Calculated properties

rMS-RPBEl gives MoAu$_{3}$ [P6$_{3}$/mmc] a theoretical electronic band gap of 0.00 eV.
HSE06 gives Mg$_{5}$ZnO$_{6}$ [P$\bar{4}$m2] (under 1.5 GPa pressure) a theoretical electronic band gap of 3.95 eV.
LDA predicts that Ga$_{2}$Al$_{2}$N$_{3}$P [Cmm2] ((001)-plane biaxial strain: +0.5%) has a theoretical electronic band gap of 0.28 eV.
r2SCAN predicts that AuPd4In [P3m1] (on the lattice of AuAg4In) has a theoretical electronic band gap of 0.00 eV.